r2SCAN+U run on copper rhodium oxide (CuRhO2) [Pmna] finished: E_form = -0.67 eV atom⁻¹
HSE06+D3 run on Mg2GeS3 [P2_1/m] finished: E_form = -1.19 eV atom⁻¹
r2SCAN meta-GGA run on magnesium zinc oxide (MgZn2O3) [Imm2] finished: E_form = -2.02 eV atom⁻¹
r2SCAN+rVV10 run on WOF4 [I4] finished: E_form = -2.81 eV atom⁻¹ [observed: WOF4 (C2/m): formation enthalpy -333.3 kcal/mol (298 K)]
MS2 run on CaDyTiNbO4N2 [Pc] finished: E_form = -2.59 eV atom⁻¹
r2SCAN meta-GGA run on intermetallic ScTi3Mo3 [R-3] finished: E_form = 0.00 eV atom⁻¹
revTPSS run on Mo4Al3Ge5 [P1] finished: E_form = -0.34 eV atom⁻¹
r2SCAN meta-GGA run on CaHo2Mg2Al15 [R-3m] finished: E_form = -0.18 eV atom⁻¹
r2SCAN meta-GGA run on lanthanum iridium boride (LaIrB) [P2_1/c] finished: E_form = -0.80 eV atom⁻¹
r2SCAN meta-GGA run on NaCuSiS3 [Cc] finished: E_form = -0.84 eV atom⁻¹
HSE06+D3 run on beryllium hydride (BeH2) [Ibam] finished: E_form = 0.02 eV atom⁻¹ [observed: BeH2 (phase not stated): formation enthalpy -19 kJ/mol (298 K)]
r2SCAN+rVV10 run on In4Sn(PF6)4Cl2 [C2] finished: E_form = -2.51 eV atom⁻¹